Calculated properties

adsorbed zinc cluster of 6 atoms on clean TiC(100), unreacted with the surface | r2SCAN+rVV10 (remark: this method missed its lab check; a larger cell may hold a lower, longer shape) | total energy difference, heaped or upright configuration minus flat-lying configuration 0.01 eV
Ti_4 on clean monoclinic HfO₂(-111), unreacted with the surface | r2SCAN+rVV10 (remark: this method missed its lab check) | total energy difference, heaped or upright configuration minus flat-lying configuration 0.51 eV